Computed values

With one-shot HSE06 on r2SCAN+rVV10 orbitals and geometries, we obtain for a substrate-free Hf0.5Zr0.5O2 film 6 cation layers thick, cut parallel to the (101) plane of the tetragonal P42/nmc crystal (indexed on a 3.6 × 3.6 × 5.2 Å cell, Hf and Zr in alternate planes, bare, doped with 1 Ti for Hf per 45 Å² cell, dopants in the middle layers) (remark: not checked against measurements) a solution energy relative to rutile TiO2 and monoclinic HfO2 of 0.207 eV per Ti.
Calculations on a substrate-free HfO2 film 6 cation layers thick, cut parallel to the (101) plane of the tetragonal P42/nmc crystal (indexed on a 3.6 × 3.6 × 5.2 Å cell, bare, doped with 1 Ti for Hf per 45 Å² cell, dopants in the middle layers) with one-shot HSE06 on r2SCAN+rVV10 orbitals and geometries (remark: not checked against measurements) yield a solution energy relative to rutile TiO2 and monoclinic HfO2 of 0.242 eV per Ti.
With PBEsol on r2SCAN+rVV10 geometries, we obtain for a free-standing (100) slab of polar orthorhombic (Pca21) ZrO2 with 6 cation layers (polar axis c, 1×2 cell, bare, doped with 1 Ti for Zr per 51 Å² cell, dopants in the outermost cation layer) (remark: not checked against measurements) a solution energy relative to rutile TiO2 and monoclinic ZrO2 of -0.747 eV per Ti and a ΔE_vac(doped) − ΔE_vac(undoped) with ΔE_vac taken as dopant-side face minus far face of 0.77 eV.